Calculated properties

## C_Si near the interface of 4H-SiC(11-20) capped with nitrided SiO2, 0.9 Å from interface 1, 4H-SiC side
TASK results
remark: one site in one model; shallow levels aren't counted
stable charge state q for all Fermi levels in the 4H-SiC gap: 0.00 e

## sinoite (Si2N2O), substitutional cobalt impurity at the silicon site (Co(Si)), charge -1, spin 2, about C1 symmetry, nucleus: O with 1 Si at 1.59 Å and 1 Co at 1.79 Å, 1.79 Å from the atom with the most spin
r2SCAN on HSE06 geometries results
remark: in a test radical the isotropic part was over 25% off the all-electron value
isotropic ¹⁷O hyperfine constant A_iso: -22.5 MHz
¹⁷O anisotropic HFCC A_aniso (A∥ = A_iso + 2A_aniso): -3.00 MHz

## dissociation of adsorbed Ni(PF3)4 into adsorbed Ni(PF3)3 and PF3 on the Ni/Si-terminated NiSi(111) surface bearing 3.9 I atoms per nm², lateral cell area: 1.54 nm²
harmonic transition-state theory on rev-vdW-DF2 results
remark: this method missed its lab check on clean surfaces' barriers; may be too fast, as any rise to the separated fragments isn't counted
log10 of the rate constant of the forward reaction in s⁻¹ at 200 °C: 2.8
log10 of the rate constant of the forward reaction in s⁻¹ at 300 °C: 4.8
log10 of the rate constant of the forward reaction in s⁻¹ at 400 °C: 6.2
log10(reaction probability per collision from the gas) at 300 °C, site blocking by the layer ignored: -8.0

## reaction HCOOH* → HCO* + OH* on Ir(211) precovered with 1.6 hfac per nm², 1.82 nm² cell, hfac: hexafluoroacetylacetonate
RPBE//rev-vdW-DF2 results
remark: the barrier may be too high, as the path starts above the reactants' lowest state; the clean surface's cell may differ in width
TS energy shift, covered minus clean surface, gas-referenced: 0.36 eV

## adsorption of H2O2 on bare hexagonal La2O3(0001), coverage 0.83 per nm², reacted: split into 2 × OH (on La), 1 O-O bond opened
HSE06-D3//r2SCAN+rVV10 results
remark: other products may be lower
reactive adsorption energy relative to the gas-phase molecule (negative = exothermic): -1.73 eV

## bare MgO(100), F atom (bonded to 5 Mg of the surface) of the adsorbed product of the step WF6 → WF5* + F*, coverage 0.71 per nm²
PBEsol ΔSCF on r2SCAN+rVV10 geometries results
remark: its lab check passed, but had no case like this; the product may have lower forms
E_B(F 1s) (adsorbate-free surface E_vac = 0, calibrated to one experimental line): 690.26 eV

## beta-Si3N4 [P63/m], Bi on Si's site, charge -1, Bi relaxed off the site, like an interstitial beside a vacancy, no free-carrier scattering, averaged over directions
HSE06 (partly with r2SCAN force constants) + T-matrix and Boltzmann transport results
remark: the same calculation in r2SCAN missed its lab check on dopants that give free carriers; the defect's scattering is probably a little low; this method makes the pure crystal's conductivity far too high
lattice thermal conductivity κ_L (300 K, 1e17 defects/cm³): 202 W/(m K)
phonon thermal conductivity at 300 K and a defect density of 1 × 10¹⁸ cm⁻³: 189 W/(m K)
lattice thermal conductivity at 300 K for a defect concentration of 1 × 10¹⁹ cm⁻³: 136 W/(m K)
300 K lattice thermal conductivity at a defect density of 1E20 cm-3: 50.5 W/(m K)

## 4H-SiC (P63mc) doped with sulfur to 3.0×10²¹ cm⁻³ (6.25% of the silicon sites), periodic supercell, dopant charge state q = 0, k site next to 4 C, undoped r2SCAN cell parameters, site point group C_s, SOC not included
LAK on r2SCAN geometries results
remark: not checked against measurements; one dopant per cell can't show mixed charge states
no. of free carriers per dopant (host conduction or valence band): 0.00

## fluorinated wurtzite-phase ZnO(10-10) carrying 11.9 F/nm², B atom (in BCl2; bonded to 2 Cl, and to O of the surface) of reacted BCl3 (split into BCl2 (on O) and Cl (on Zn)), adsorbate coverage of 0.75 per nm²
PBEsol ΔSCF on r2SCAN+rVV10 geometries results
remark: not checked against measurements; the surface is metastable, as it has a lower form; other products may be lower
B 1s core-level shift with respect to B bound to 3 Cl atoms in gaseous BCl3: -0.65 eV

## monoclinic HfO2 [P2_1/c], complex formed by a substitutional carbon impurity at the oxygen site and a substitutional calcium impurity at the hafnium site (C(O)–Ca(Hf)), charge -1, spin 1/2, on the O site with 3 Hf at a mean 2.08 Å, about C1 symmetry, nucleus: C with 1 O at 1.47 Å and 2 Hf at 2.14 to 2.22 Å, part of the defect and with the most spin
r2SCAN on HSE06 geometries results
spin-up minus spin-down electron count in the atom's Voronoi cell: 0.712 electrons

## zinc-blende InP, substitutional manganese impurity at the indium site (Mn(In)), μ_tot(q = 0) = 4 μB, μ_tot(q = -1) = 5 μB
HISS results
remark: such values missed their lab check
ħΩ (charge 0, 0/-1 configuration coordinate): 13 meV
relaxation energy in charge state -1, from the equilibrium geometry of charge state 0: 0.08 eV
Huang-Rhys parameter for charge state -1, from the relaxed geometry of charge state 0: 3.8
ħΩ (charge -1, 0/-1 configuration coordinate): 17 meV
luminescence band width at 0 K for capture of an electron by the defect with charge 0: 0.11 eV

## the gas-phase protolysis SiCl(CH3)2(OH) + H2O → SiCl(CH3)(OH)2 + CH4
PBE0-D3(BJ)//ωB97X-D3(BJ) results
enthalpy of reaction at 298 K: -103.3 kJ/mol

## bixbyite In2O3 [Ia-3], C on O's site next to F on O's site, charge 0, spin 1/2, about C1 symmetry
DD-PBE0 on HSE06 geometries results
remark: this charge is never the stable one
net unpaired spin on all carbon atoms combined: 0.68 electrons
net unpaired spin on all fluorine atoms combined: 0.01 electrons
net unpaired spin on all indium atoms combined: 0.09 electrons
net unpaired spin on all oxygen atoms combined: 0.22 electrons

## amorphous indium gallium zinc oxide with an atomic ratio of In:Ga:Zn = 3:2:1, O atom (of a hydroxyl; neighbours Ga at 1.92 Å (which has 5 O), In at 2.21 Å (6 O); H at 0.968 Å; 0.97 Å from the defect) at interstitial H (charge -1; as a hydroxyl; nearest metals Ga at 2.4 Å, In at 2.8 Å, Zn at 2.9 Å, Zn at 3.0 Å and Ga at 3.6 Å)
HSE06 ΔSCF on r2SCAN geometries results
remark: a learned potential made the glass; it may ionize in a larger cell; metals trap two of the electrons, and in HSE06 such forms are almost never as stable as charge +1; includes a lasting rearrangement of the glass; without the cell's charged background, about 0.2 eV higher per unit of positive charge
O 1s core-level binding energy shift relative to the O average in the defect-free film: 1.63 eV

## clean Co(0001), I atom (bonded to 3 Co of the surface; one of 4 alike) of reacted SiI4 (split into Si (on Co) and 4 × I (on Co)), adsorbate coverage of 1.19 per nm²
r2SCAN+rVV10 results
remark: other products may be lower
shortest I(adsorbate)–Co(surface) bond length: 2.61 Å
longest I–Co bond length to the surface: 2.69 Å
z coordinate relative to the highest non-hydrogen atom of the slab without adsorbate: 2.3 Å

## a-In-Zn-O (cation ratio In:Zn = 2:1), O atom (bonded to 1 In and 2 Zn; to 1 In and 3 Zn without the defect; 2.99 Å from the defect) at two interstitial H from a split H2 (charge 0; as one H on metal and a hydroxyl; the metals nearest to either H are Zn at 1.6 Å, Zn at 1.7 Å, In at 2.6 Å, Zn at 2.6 Å and In at 2.6 Å)
r2SCAN results
remark: such values missed their lab check; a learned potential made the glass
¹⁷O QCC (C_Q): 4.02 MHz
EFG asymmetry parameter η: 0.68

## B3 AlAs, complex formed by a substitutional oxygen impurity at the arsenic site and a substitutional oxygen impurity at the arsenic site (O(As)–O(As)), charge +2, C2v symmetry, local vibrational mode: the 9th highest of 10 found about its light atoms, in a phonon gap
r2SCAN results
remark: its lab check passed, but had no case like this; further local modes may be missing
wave number within the harmonic approximation: 239 1/cm
harmonic vibrational wavenumber after ¹⁶O → ¹⁸O substitution of both defect O atoms: 237 1/cm

## MeCp-precovered Ru(0001) (1.9 ligands/nm²) with adsorbed HCHO, lateral cell area: 1.59 nm²
r2SCAN+rVV10//rev-vdW-DF2 results
remark: the same calculation in rev-vdW-DF2 missed its lab check on clean surfaces; the clean surface's cell may differ in width
adsorption energy relative to that on the clean surface (positive = destabilized): -0.10 eV

## Y on Ta's site in amorphous Ta50C25N25, mean over sites
r2SCAN results
remark: not checked against measurements; a learned potential made the glass
E_f of the substitutional defect relative to bulk Y and bulk Ta: 0.62 eV

## an In dangling bond (backed by two As and one O) near the interface of HfO2 on In-terminated InAs(001), 0.3 Å into the InAs from interface 1, the upper cation-terminated (001) face of InAs against HfO2, total charge +1, reaction: In-H → bare In + H in a nearby bond
r2SCAN + transition-state theory with a kT/h prefactor results
remark: one path at one site in one model; the bonds that change differ from those named; not checked against measurements
log10 k_−1 (k_−1 in s⁻¹, reverse step, ZPE-corrected) at 125 °C: 8.6
log10 k_−1 (k_−1 in s⁻¹, reverse step, ZPE-corrected) at 400 °C: 10.6

## reaction Rh(CH2CHCH2)(CO)* → Rh(CH2CHCH2)* + CO* on Si-terminated MnP-type RhSi(011) (axes b < a < c) precovered with 6.3 Cl per nm², lateral cell area: 1.58 nm²
rev-vdW-DF2 results
remark: this method missed its lab check on clean surfaces' barriers; the barrier may be far too high, as the path may not begin at the reactant's lowest pose; it binds differently on the clean surface; the clean surface's value is doubtful
TS energy shift, covered minus clean surface, gas-referenced: 0.03 eV

## gas-phase oxidative-addition pathway from IrH(PF3)3 + SiH2Cl2 to IrH2(SiHCl2)(PF3)3
ωB97M-V//ωB97X-D3(BJ) results
remark: this method missed its lab check on transition metals' reaction enthalpies
enthalpy of reaction at 298 K: -176.2 kJ/mol
Gibbs free energy of reaction at 100 °C and 1 bar: -103.0 kJ/mol
Gibbs free energy of reaction at 200 °C and 1 bar: -82.6 kJ/mol
Gibbs free energy of reaction at 300 °C and 1 bar: -62.4 kJ/mol
Gibbs free energy of reaction at 400 °C and 1 bar: -42.3 kJ/mol

## ZB GaAs, complex formed by antisite gallium on the arsenic sublattice and antisite gallium on the arsenic sublattice (Ga(As)–Ga(As)), charge +1, spin 1/2, about Cs symmetry, nucleus: Ga with 5 Ga at 2.38 to 2.91 Å, part of the defect, 2.91 Å from the atom with the most spin
r2SCAN on HSE06 geometries results
remark: the ground state is unsure
spin-up minus spin-down electron count in the atom's Voronoi cell: -0.009 electrons

## zinc-blende CdS [F-43m], Au on Cd's site
r2SCAN results
remark: this charge state isn't settled
gold Bader net charge at a total defect charge of +2: 0.25 e
gold Bader net charge at a total defect charge of -1: 0.12 e